DFT results

## Al₅N₄ (#166)
optB88-vdW results
remark: doubtful: it includes the strain energy of another functional's geometry
formation energy: -1.2 eV per atom

## Cs2MgPbCl6 (Fm-3m)
HSE06 results
lattice constant a: 10.76 Å
density: 3.785 g/cm³
mean distance to the nearest neighbour: 2.810 Å

## PdPbF₆ (#148)
LDA results
volume: 14 Å³ per atom

## Mo₂W₂Se₇S (#8), uniaxial [001] strain of -1.5%
vdW-DF2 results
energy relative to the unstrained cell: 2.284 meV/atom
uniaxial stress, positive in tension: -2.072 GPa

## Ag2CaGeCl6 (R3)
LDA results
formation energy: -1.3 eV per atom

## RbCaAt₃ (#194)
r²SCAN results
hole mass (harmonic mean over directions): 0.883 m_e

## Be₂SeTe (#122)
SevenNet-0 (machine-learned potential) results
volume: 20 Å³ per atom

## Cs₂LiAgThO₄ (#8)
PBEsol results
static dielectric constant: 14

## Li₂CuBi (#216)
PBEsol results
remark: without LO-TO splitting
highest zone-center phonon: 332 cm⁻¹

## Al₂PSb (#160)
HISS results
volume: 24 Å³ per atom

## MgCdZn₂Te₄ (#8)
r²SCAN results
formation energy: -0.7 eV per atom

## NbWMo₂Si₈ (#123)
PBEsol results
density of states within about 0.4 eV of the Fermi level: 0.201 states/eV per atom
shear modulus (Hill average): 176.9 GPa
Young's modulus (Hill average): 415.6 GPa
elastic constant C11: 368.5 GPa
elastic constant C12: 142.7 GPa
elastic constant C13: 100.2 GPa